Simulation summary

Within GGA-PBEsol, Hf3Pd12Ag (space group P4/mmm) is found to have a density of states within about 0.4 eV of the Fermi energy of 0.491 states/eV per atom.
Ba2OsInO6 (space group Fm-3m) was studied in OFR2 (remark: not the ground state), where its maximum local spin moment equals 1.947 μB.
A (100)-oriented surface of LaRhGeO (space group P4/nmm) (4.1 Å slab) was studied in GGA-PBEsol, where its surface formation energy equals 1.23 J/m2.
N substituting for O (NO) in Zr3Al2O (space group P4132) (substitution level 1/4) was studied in r2SCAN+D3(BJ)-ATM, where its density of states within about 0.4 eV of the Fermi energy equals 0.547 states/eV per atom.